Computed values

LDA gives InGaSe2 [P3m1] a calculated energy gap of 0.26 eV. r²SCAN gives MgAs3P [Pc] a calculated energy gap of 0.36 eV. r2SCAN+rVV10 gives the YScInN3(001) surface [P4/nmm] (slab thickness = 13.9 Å) a calculated energy gap of 0.64 eV. r²SCAN gives Nb2MnSi2 [P4/mbm] (remark: not the ground state) a calculated energy gap of 0.00 eV. SG4 gives BaRhPtIn2 [P4/nmm] a calculated energy gap of 0.00 eV. optB86b-vdW gives RuNi2Cu2 [R-3m] a calculated energy gap of 0.00 eV. PBEsol+DMFT gives the ScFeSi(100) surface [I4/mmm] (slab thickness = 5.8 Å) a calculated energy gap of 0.00 eV. PBEsol+DMFT gives VF3 [Pnma] a calculated energy gap of 2.29 eV.